DFT results

According to PET-OMat-S (machine-learned potential), a neutral In vacancy (11-fold site) in ZrPtIn5 (space group P4/mmm) (28-atom cell, from the pure elements) has a defect formation energy of 0.3 eV.

According to HSE06, a neutral zinc monovacancy (next to 1 Ag, 1 Hf and 12 Zn) in HfAgZn14 (space group Amm2, orthorhombic) (32-atom cell, from the pure elements) (remark: doubtful: it includes the strain energy of another functional's geometry) has a defect formation energy of 0.7 eV.

At the r2SCAN level, a (110) slab of Mg2SeTe (space group P4/mmm, tetragonal) (11.4 Å film) shows an E_surf of 0.2 J/m².

In experiments on bulk Ta2AlC (211 MAX phase, P63/mmc), the band gap is 0 eV (a metal, no gap). According to r2SCAN+SOC, the (11-20) surface of Ta2AlC MAX phase (space group P63/mmc) (7.7 Å film) has a theoretical bandgap energy of 0.0 eV.

Experiment gives Y2O3 (Ia-3) a band gap of 5.5 eV. According to HSE06, Gd2S3-type Y2O3 has a theoretical bandgap energy of 4.3 eV.

At the HISS level, a (11-20) slab of SrLaZn2Si2 (space group P-3m1, trigonal) (8.4 Å film) shows a theoretical bandgap energy of 0.0 eV.

At the LDA level, a cadmium-on-scandium substitution in MgScNO (space group P4/mmm, tetragonal) (1 in 8) (remark: doubtful: it includes the strain energy of another functional's geometry) shows a ΔE_sub of 6.6 eV.

According to HSE06, CaMgAg2Au3 (space group C2, monoclinic) has a volume of 20 Å3/atom.

At the HSE06 level, PdIn (space group P2_13, cubic) (remark: doubtful) shows a near-Fermi-level density of states (DOS, window half-width ≈ 0.2 eV) of 0.239 states/eV per atom.

According to HSE06, a neutral germanium-on-nickel antisite defect (site 2 of 3) in Y2Ni4SnGe3 (space group P-4m2, tetragonal) (30-atom cell, from the pure elements) (remark: doubtful: it includes the strain energy of another functional's geometry) has a defect formation energy of 0.8 eV.

At the TPSSh level, a titanium-on-rhodium substitution in CuRhSnSe4 (space group Imma, orthorhombic) (1 in 4) (remark: doubtful) shows a cell spin magnetic moment of 0.500 μ_B and a maximum local spin moment of 0.430 μ_B.

At the r2SCAN level, a neutral palladium-on-aluminum antisite defect in TiPd9Al2 (space group P4/mmm, tetragonal) (48-atom cell) shows a near-Fermi-level density of states (DOS, window half-width ≈ 0.4 eV) of 0.686 states/eV per atom.

According to LDA, a lead-on-sodium substitution in Na2HgSe2 (space group I4/mmm, tetragonal) (1 in 10) has a cell spin magnetic moment of 0.926 μ_B and a maximum local spin moment of 0.388 μ_B.

At the HSE06 level, a (110) slab of Ta5RhPt4 (space group P4/mmm, tetragonal) (7.9 Å film) (remark: doubtful: it includes the strain energy of another functional's geometry) shows an E_surf of 2.9 J/m².

At the HSE12 level, a (11-20) slab of SrZnBiH (space group P3m1, trigonal) (11.2 Å film) shows a theoretical bandgap energy of 1.9 eV.

At the r2SCAN level, a (11-20) slab of Sr2FeAuO6 (space group R-3, rhombohedral) (5.6 Å film) (remark: not the ground state) shows an E_surf of 0.7 J/m².